transition-state theory on HSE06-D3(BJ)//r²SCAN+rVV10 gives bis(cyclopentadienyl)ruthenium adsorbed on a full inhibitor layer of (dimethylamino)trimethylsilane (bound by SiMe3(NMe2) + H* → SiC3H9* + C2H7N; 2.8 per nm²), less one molecule per cell, on amorphous SiO2 film surface with an areal OH density of 4.1/nm² (1.45 nm² surface unit cell) (remark: not checked against measurements; one patch of a glass that a learned potential made; the slab has a lower form; with estimated vibrations) an Arrhenius activation energy Ea,des for desorption of the intact molecule, T = 250 °C of 0.67 eV, a base-10 logarithm of the rate constant for desorption of the intact molecule in s⁻¹ at 150 °C of 8.3, a base-10 logarithm of the rate constant for desorption of the intact molecule in s⁻¹ at 250 °C of 9.9 and a base-10 logarithm of the rate constant for desorption of the intact molecule in s⁻¹ at 350 °C of 10.9.
transition-state theory on optB88-vdW//r²SCAN+rVV10 gives Mo(CO)6 adsorbed on a full inhibitor layer of butylamine (bound by BuNH2 → C4H11N*; 1.7 per nm²) on amorphous Si3N4 film surface with NH2 and NH site densities of 4.3 and 4.3 nm⁻², respectively (1.16 nm² surface unit cell) (remark: not checked against measurements; one patch of a glass that a learned potential made; the slab has a lower form; with estimated vibrations) an Arrhenius activation energy Ea,des for desorption of the intact molecule, T = 250 °C of 0.67 eV, a base-10 logarithm of the rate constant for desorption of the intact molecule in s⁻¹ at 150 °C of 8.4, a base-10 logarithm of the rate constant for desorption of the intact molecule in s⁻¹ at 250 °C of 10.0 and a base-10 logarithm of the rate constant for desorption of the intact molecule in s⁻¹ at 350 °C of 11.0.